Computed values

| Crystal | Method | Hirshfeld charge of Ni in the first reactant [e] | Bond distance d(N–H) (reactant 2, reacting bond) [angstrom] | MBO of the reacting N–H bond in reactant 2 | Charge on the nitrogen centre in the second reactant by Hirshfeld partitioning [e] |
|---|---|---|---|---|---|
| gas-phase oxidative-addition pathway from NiCl2 + NH3 to NiH(NH2)Cl2 | ωB97X-D3(BJ) | 0.41 | 1.01 | 1.00 | -0.33 |